diffusion Monte Carlo on cohesion (with LDA's fixed nodes) predicts that Cs3(CN)2Cl (P-3m1) has a cohesive energy by diffusion Monte Carlo of 4.43 eV per atom.

diffusion Monte Carlo on cohesion (with LDA's fixed nodes) gives Ca3(BO3)2 (R-3c) a cohesive energy by diffusion Monte Carlo of 6.27 eV per atom.

diffusion Monte Carlo on cohesion (with LDA's fixed nodes) gives Rb3Sb2I6Br3 (#164) a cohesive energy by diffusion Monte Carlo of 2.46 eV per atom.

diffusion Monte Carlo on cohesion (with LDA's fixed nodes) predicts that Na2SiO3 (#36) has a cohesive energy by diffusion Monte Carlo of 5.18 eV per atom.